Simulation summary

With r2SCAN, we obtain for Mg at the Zr position in monoclinic ZrO₂ (No. 14) (net spin moment: 1 μB for charge -1, 0 μB for charge -2) (remark: one charge is never the lowest (negative U); the host also self-traps holes; from an extrapolated curve; such barriers missed their lab check, and real ones can be far lower) a classical barrier for hole capture at charge state -2 (configuration-coordinate diagram) of 0.03 eV and a Marcus barrier for valence-band hole capture by the -2 charge state of 0.07 eV.
With rev-vdW-DF2//r2SCAN+rVV10, we obtain for the reaction O(surface) + 2 HF(g) → 2 F(surface) + H2O(g) on SrO-terminated tetragonal SrTiO₃(001), initially bare, with 2.5 O per nm² each replaced by 2 F (surface unit cell of 1.21 nm²) (remark: not checked against measurements) an average ΔE of reaction over the coverage range from zero to the present coverage of -2.47 eV and a mean ΔE_rxn from 0.8 nm⁻² up to this coverage of -2.41 eV.
With r2SCAN, we obtain for a (0001)-oriented hexagonal BeO surface (No. 186) (outermost O atom on one face of a stepped 21.9 Å wurtzite slab, 5.39 Å × 5.39 Å cell, γ = 60°) (remark: may depend on the slab's thickness) a Bader effective charge Q of -1.72 e and a shortest O-Be interatomic distance of 1.533 Å.
With HSE06, we obtain for the complex formed by B at the Si position and Ti at the Si position in β-Si₃N₄ (No. 176) (charge 0, spin 1/2, about Cs symmetry, nucleus: Si with 4 N at 1.73 to 1.76 Å, 3.21 Å from the atom with the most spin, mean of 2 alike) a spin density integrated over the atom's Voronoi cell of 0.000 electrons, a s-orbital spin population in the atom's PAW sphere of -0.001 electrons, a l = 1 component of the spin population in the atom's PAW sphere of -0.001 electrons and an atomic d spin population ρd (PAW sphere) of 0.001 electrons.
Calculations on Ir at the Ga position in GaN (charge 0, spin 1, about Cs symmetry, nucleus: Ga with 4 N at 1.94 to 1.96 Å, 3.22 Å from the atom with the most spin, mean of 2 alike) with r2SCAN on HSE06 geometries yield a ⁶⁹Ga quadrupolar coupling constant CQ of 5.37 MHz and a spin density integrated over the atom's Voronoi cell of 0.009 electrons.
With r2SCAN+rVV10, we obtain for sphalerite-type Zn₀.₆₇Mg₀.₃₃O with In occupying 12.5% of the cation sublattice and compensating vacancies occupying 6.25% of it (relaxed lattice parameters and positions (zero stress), one Zn₂₃Mg₁₆In₆O₄₈ SQS, no configurational averaging) a Zn effective coordination number of 3.9, an average bond length of Zn of 1.967 Å, a Mg effective coordination number of 4.0, an average bond length of Mg of 1.962 Å, an In effective coordination number of 4.3 and an average bond length of In of 2.092 Å.
With LAK with a full core hole on r2SCAN geometries, we obtain for an O atom (neighbours Ga at 1.81 Å (which has 4 O), Zn at 1.87 Å (3 O), In at 2.08 Å (5 O); 2.71 Å from the defect) at an O vacancy (charge 0; the missing O was bonded to 1 In, 1 Ga and 1 Zn; nearest metals Ga at 1.7 Å, In at 1.8 Å, Zn at 1.9 Å, Ga at 3.7 Å and In at 4.0 Å) in amorphous InGaZnO_x (In/Ga/Zn molar ratio 1/2/1) (remark: such values missed their lab check; a learned potential made the glass) an oxygen K-edge absorption threshold shift ΔE relative to the same atom in the absence of the defect of 0.04 eV and a shift in the center of gravity of the O K-edge absorption relative to the same atom without the defect of 0.01 eV.
With RPBE//r2SCAN+rVV10, we obtain for the reaction TiCl4 → TiCl3* + Cl* (dissociative adsorption) on Ru(0001) surface, no adsorbates or surface termination groups (surface cell area 1.01 nm²) (remark: r2SCAN+rVV10 missed its lab check on barriers; a higher saddle may lie on the way; other bonds change too; the saddle covers only a later part of the step; the saddle covers only part of the step) a reverse reaction barrier of 0.22 eV.
With harmonic transition-state theory on r2SCAN+rVV10//rev-vdW-DF2, we obtain for the reaction SiH4* → SiH3* + H* on Mo(321) precovered with 1.8 acac per nm² (1.67 nm² cell, acac: acetylacetonate) (remark: the same calculation in rev-vdW-DF2 missed its lab check on clean surfaces' barriers; the layer has a lower arrangement that the search missed) a log10 kb (s⁻¹ per site, unit coverages) at 300 °C of -5.5 and a common logarithm of the reaction probability per surface collision from the gas phase at 300 °C, layer blocking not included of 0.0.
With HSE06, we obtain for a vacancy of Ga next to interstitial H in zinc-blende GaP (F-43m) (charge -1, spin 1/2, about Cs symmetry, nucleus: Ga with 4 P at 2.35 to 2.38 Å, 2.35 Å from the atom with the most spin) (remark: the isotropic part lacks core polarization) a principal value of A(⁶⁹Ga) closest to zero of -51.5 MHz, an intermediate-magnitude principal value of the ⁶⁹Ga hyperfine tensor of -53.6 MHz and a gallium-69 hyperfine parameter along the principal axis of strongest coupling of -56.9 MHz.
Calculations on one H2 molecule in amorphous Y2O3 (at one cell's bottleneck, in a ring of 3 Y and 3 O atoms, centred 1.68 Å from the nearest atom of the undisturbed glass, closest contact H to O 1.62 Å) with PBE0-D3(BJ) on r2SCAN+rVV10 geometries (remark: not checked against measurements; a learned potential made the glass; bonds of the glass change; for the intact gas, which may also react with the glass; counted from a lower form of the glass; a lower path may be missing) yield an overall permeation barrier along the optimal minimum-energy path (MEP) through the glass, referenced to the isolated gas species of 1.71 eV and an activation energy for diffusion, from the most stable site to the top of the easiest path through the glass of 1.78 eV.
With HSE06-D3(BJ)//r2SCAN+rVV10, we obtain for the etch step *Al + *OH + HF(g) → *Al-F + H2O(g) (HF turning OH into H2O) on hydroxylated α-Al₂O₃(1-102) with surface densities of 4.1 nm⁻² terminal OH and 4.1 nm⁻² bridging OH (1.22 nm² supercell) (remark: not checked against measurements; a better way to the gas may need less; no saddle was found) an overall energy barrier (largest increase from any state to a subsequent one, including desorption) of 1.73 eV.